First-principles data

Ca2OsBiO6 (R-3) was studied in HSE06, where its maximum local spin moment equals 2.245 μ_B and its median optical transition energy equals 6.694 eV. Within r2SCAN, BaAs3 (P21/c) is found to have a D_calc of 5.146 g/cm3, an avg. NN distance rNN of 2.679 angstrom, an a-axis length of 6.755 angstrom, a unit-cell parameter b of 8.074 angstrom, a c of 8.858 angstrom and an interaxial angle β in the conventional cell of 104.6 deg. Hf2PtSi2 (C2/m) was studied in PBEsol (remark: without LO-TO splitting), where its highest Γ-point phonon frequency equals 452 cm-1. Hf2VCr2N5 (R3m) was studied in SevenNet-l3i5 (machine-learned potential), where its incompressibility equals 226 GPa.